Simulation summary

Task: estimate the r2SCAN molecular dynamics result for the recoil ejection of O from the surface of O-modified Al(111) (7.3 O nm⁻² added to the bare surface) (outermost O atom with 3 O-Al bonds to the surface, 10.56 eV recoil along the outward surface normal, 0.83 nm² cell, 0 K, single trajectory).
Answer: out-of-plane kinetic energy of the oxygen atom at 57.34 fs 1.16 eV, out-of-plane kinetic energy of the oxygen atom at 72.28 fs 0.91 eV and out-of-plane kinetic energy of the oxygen atom at 88.89 fs 0.74 eV

Task: estimate the r2SCAN molecular dynamics result for the recoil ejection of O from the surface of bare anatase TiO2(101) (outermost O atom with 2 O-Ti bonds to the surface, 9.947 eV recoil along the outward surface normal, 1.16 nm² cell, 0 K, single trajectory).
Answer: out-of-plane kinetic energy of the oxygen atom at 70.17 fs 0.61 eV

Q: What does r2SCAN molecular dynamics give for the recoil ejection of O from the surface of fluorinated bixbyite Y2O3(111), with 9.3 F per nm² (one trajectory with 10.97 eV imparted along the outward normal to O lying 0.35 Å below the uppermost atom and held to the surface by 3 O-Y bonds, 1.94 nm² surface cell at 0 K)?
A: The out-of-plane kinetic energy of the oxygen atom at 50.41 fs is 1.82 eV and the out-of-plane kinetic energy of the oxygen atom at 62.06 fs is 1.58 eV.

Task: estimate the r2SCAN molecular dynamics result for the recoil ejection of O from the surface of initially bare TiN(100), then modified (added O: 8.4 per nm²) (kick along the outward normal to the O atom, which has 2 O-Ti bonds to the surface and is outermost, 0.71 nm² cell at 0 K, one trajectory after a recoil of 11.04 eV).
Answer: out-of-plane kinetic energy of the oxygen atom at 4.76 fs 9.72 eV, out-of-plane kinetic energy of the oxygen atom at 10.06 fs 7.00 eV, out-of-plane kinetic energy of the oxygen atom at 15.3 fs 4.97 eV, out-of-plane kinetic energy of the oxygen atom at 22.61 fs 3.63 eV, out-of-plane kinetic energy of the oxygen atom at 31.05 fs 2.63 eV and out-of-plane kinetic energy of the oxygen atom at 40.64 fs 2.01 eV